LaInWO6 in P312 by PET-OMat-S (machine-learned potential) -> G_Hill 44.58 GPa, modulus of elasticity (Hill average) 119.2 GPa, second-order elastic constant C11 218.0 GPa, second-order elastic constant C12 122.5 GPa, second-order elastic constant C13 84.68 GPa, second-order elastic constant C33 133.4 GPa